First-principles data

MACE-MPA-0 (machine-learned potential) gives NiCr₂SrF₈ (space group Cmmm) a lowest optical-branch frequency at the BZ center (negative for an imaginary mode) of -221.4 1/cm.
PET-MAD-S 1.6 (machine-learned potential) gives C15 Ni₂Sc (under 5 GPa pressure) a lowest optical-branch frequency at the BZ center (negative for an imaginary mode) of 126.7 1/cm.
PET-OMat-S (machine-learned potential) predicts that ZnAuLaAs₂ (space group P3m1) has a lowest optical-branch frequency at the BZ center (negative for an imaginary mode) of 48.30 1/cm.
rVV10 predicts that C4H8N2OS (space group P21/c) has a lowest optical-branch frequency at the BZ center (negative for an imaginary mode) of 32.03 1/cm.
PET-OMat-S (machine-learned potential) gives Al₃Co₂Cu (space group I4/mmm) a lowest optical-branch frequency at the BZ center (negative for an imaginary mode) of 133.7 1/cm.
PET-OMAD-S (machine-learned potential) gives PbGe₁₃Si₂ (space group P3m1) a lowest optical-branch frequency at the BZ center (negative for an imaginary mode) of 21.23 1/cm.
EAM (force field) gives PdCo₃ (space group Pmmn) a lowest optical-branch frequency at the BZ center (negative for an imaginary mode) of 103.5 1/cm.
HSE06 gives Ga₂Cu₃Pd₃ (space group Pmmm) a lowest optical-branch frequency at the BZ center (negative for an imaginary mode) of 90.11 1/cm.
WC predicts that Tl₃SbBr₆ (space group Fm-3m) has a lowest optical-branch frequency at the BZ center (negative for an imaginary mode) of -56.62 1/cm.
PET-MAD-S 1.6 (machine-learned potential) gives Ga₂ZrF₈ (space group C2/m) a lowest optical-branch frequency at the BZ center (negative for an imaginary mode) of 51.89 1/cm.
PET-MAD-S 1.6+D3(BJ) (machine-learned potential) gives NaRbFrSb (space group P-3m1) a lowest optical-branch frequency at the BZ center (negative for an imaginary mode) of 32.35 1/cm.
PET-OMat-S (machine-learned potential) predicts that Cu₈W (space group I4/mmm) has a lowest optical-branch frequency at the BZ center (negative for an imaginary mode) of -63.87 1/cm.